V_O–H complex near the o-Hf$_{0.5}$Zr$_{0.5}$O$_{2}$(100)/a-SiO$_{2}$ interface, at a depth of 1.8 Å in orthorhombic Hf$_{0.5}$Zr$_{0.5}$O$_{2}$, measured from interface 1 by TASK (remark: one site in one model; a metastable level in HSE06; the passivant doesn't stay bonded at the defect; includes a wider rearrangement of the stack; its depth differs with its charge; the same calculation in HSE06 missed its lab check) → ε(+2/+1) − E$_{VBM}$ (orthorhombic Hf$_{0.5}$Zr$_{0.5}$O$_{2}$) 1.49 eV